## SnLa3N2 (space group I4/mmm, no. 139), at 1 GPa
r2SCAN results
N(E) within ~0.2 eV of E_F: 0.496 states/eV per atom

## NbTaZr2Ge2 (space group Immm, no. 71)
r2SCAN results
remark: doubtful: the average over energy may be far from the value at the Fermi level itself, and can even change the other way
N(E) within ~0.2 eV of E_F: 0.449 states/eV per atom

## CoNi2Ge4 (space group R-3m)
r2SCAN results
N(E) within ~0.2 eV of E_F: 0.400 states/eV per atom

## Ru2Nb2C3 (space group C2/m), +2% biaxial strain in the (010) plane
LDA results
N(E) within ~0.2 eV of E_F: 0.410 states/eV per atom

## Sc4P3S (space group Cmmm, no. 65)
HSE06 results
N(E) within ~0.2 eV of E_F: 0.177 states/eV per atom

## WNb3Ta4 (space group P4/mmm, no. 123), under uniaxial strain of +1.6% in the [100] direction
r2SCAN-L results
N(E) within ~0.2 eV of E_F: 1.299 states/eV per atom

## B2 MnNi (space group Pm-3m, no. 221), (001) in-plane biaxial strain of +0.5%
PBEsol+SOC results
N(E) within ~0.2 eV of E_F: 0.758 states/eV per atom
largest on-site spin moment: 3.417 μB
magnitude of the largest atomic orbital magnetic moment: 0.046 μB

## TaV4C5 (space group I4/m, no. 87)
r2SCAN results
N(E) within ~0.2 eV of E_F: 0.537 states/eV per atom

## TiW (space group Cmm2, no. 35)
WC results
N(E) within ~0.2 eV of E_F: 1.369 states/eV per atom

## ScTe4 (space group P4/mcc, no. 124)
r2SCAN results
remark: doubtful
N(E) within ~0.2 eV of E_F: 0.355 states/eV per atom

## Mo4Ru2Nb3 (space group P-3m1, no. 164)
HSE06 results
remark: doubtful
N(E) within ~0.2 eV of E_F: 0.755 states/eV per atom

## AgCo6Ni (space group P4/mmm, no. 123), at 9 GPa
r2SCAN results
N(E) within ~0.2 eV of E_F: 0.739 states/eV per atom
spin polarisation near the Fermi level: -66.10 %
largest on-site spin moment: 1.986 μB

## trigonal BaSi2 (space group P-3m1), +0.75% biaxial strain in the (11-20) plane
r2SCAN+D3(BJ) results
N(E) within ~0.2 eV of E_F: 0.276 states/eV per atom
average v_F: 5.777 10⁵ m/s

## Ni2HfSi2 (space group I4/mmm, no. 139)
SG4 results
N(E) within ~0.2 eV of E_F: 0.526 states/eV per atom

## Sr4GaSi3 (space group Pmm2)
WC results
N(E) within ~0.2 eV of E_F: 0.353 states/eV per atom

## W3VCrN5 (space group R3m)
HSE06 results
remark: not the ground state
N(E) within ~0.2 eV of E_F: 0.261 states/eV per atom
spin polarisation near the Fermi level: 9.09 %
largest on-site spin moment: 2.586 μB

## NbMoN2 (space group R-3m)
LDA results
N(E) within ~0.2 eV of E_F: 0.680 states/eV per atom
average v_F: 5.242 10⁵ m/s

## AuCoTi2 (space group P4/mmm, no. 123)
r2SCAN results
N(E) within ~0.2 eV of E_F: 0.973 states/eV per atom
average v_F: 2.849 10⁵ m/s
spin polarisation near the Fermi level: 25.92 %
largest on-site spin moment: 1.457 μB

## LaCuO3 (space group R-3c), -1% uniaxial strain along [11-20]
r2SCAN results
N(E) within ~0.2 eV of E_F: 0.247 states/eV per atom
elastic strain energy: 0.518 meV atom⁻¹
stress along the uniaxial loading direction (positive for tension): -1.336 GPa

## Rh5Cu2 (space group Immm), +2.4% uniaxial strain along [001], other dimensions held
HSE12s results
N(E) within ~0.2 eV of E_F: 0.722 states/eV per atom
elastic strain energy: 7.837 meV atom⁻¹
stress along the uniaxial loading direction (positive for tension): 7.672 GPa

## WNi7 (space group Fm-3m), +0.8% uniaxial strain along [111]
r2SCAN results
N(E) within ~0.2 eV of E_F: 0.840 states/eV per atom
spin polarisation near the Fermi level: -43.82 %

## ordered TiSe2.5S0.5 (space group Pm, no. 6)
rev-vdW-DF2 results
N(E) within ~0.2 eV of E_F: 0.188 states/eV per atom

## Ni3Fe (space group I4/mmm), on the lattice of Ni3Al
optB86b-vdW results
remark: doubtful: the average over energy may be far from the value at the Fermi level itself, and can even change the other way
N(E) within ~0.2 eV of E_F: 1.043 states/eV per atom

## CuFe2Zr3 (space group Cmmm, no. 65), (001) in-plane biaxial strain of +2%
PBEsol results
N(E) within ~0.2 eV of E_F: 0.690 states/eV per atom
elastic strain energy: 9.991 meV atom⁻¹
average in-plane stress (tensile positive): 5.171 GPa